First-principles data

TcGe2 in I4/mmm; GGA-PBEsol; calculated band gap 0.00 eV
Cr2Ni2Ge2O9 in P-3c1; HSE; calculated band gap 4.49 eV
TaMgLaBaO6 in P2_1; HSE; calculated band gap 5.68 eV
GaCuSeS in I2_12_12_1; r²SCAN; calculated band gap 0.91 eV [measured: GaCuSeS (I-42d): optical gap 1.92 eV (temperature not clearly stated, probably 77 K, absorption)]
Cd3Ge2Te3Se2 in R3m; DD-RSH-CAM with spin-orbit coupling; calculated band gap 1.17 eV
Th3GaN5 in P4/ncc; r2SCANh; calculated band gap 3.09 eV
HgAu3 in Pm-3m; r²SCAN; calculated band gap 0.00 eV
YTlS2 in R-3m; DD-RSH-CAM with spin-orbit coupling; calculated band gap 2.19 eV
Sc2SiS in I4_1/amd; r²SCAN; calculated band gap 0.00 eV
SnKF3 in Pnma; HSE; calculated band gap 4.94 eV
GaN in P6_3cm; HSE; calculated band gap 2.80 eV [measured: GaN (hexagonal, P63mc): band gap 3.45 eV]
Ag8SF6 in R-3; r²SCAN; calculated band gap 0.31 eV
MoTe3O9 in P31c; DD-r2SCANH with spin-orbit coupling; calculated band gap 3.96 eV
K5Ge2Se5 in P-1; HSE; calculated band gap 2.07 eV
Bi8Cu2LiSb in P3m1; r2SCAN+rVV10; calculated band gap 0.00 eV
LuAu2ScS4 in Pmc21; r2SCANh; calculated band gap 2.57 eV